hexagonal cobalt(II) selenide (space group P6_3/mmc) / LDA / near-Fermi-level density of states (DOS, window half-width ≈ 0.2 eV) 0.934 states/eV per atom